L12 TiAl3 (Pm-3m)
functional: EAM (force field)
remark: doubtful: the cell and its end members may not have kept one structure
ΔE_mix vs. Fm-3m Al and Fm-3m Ti: -306.3 meV/atom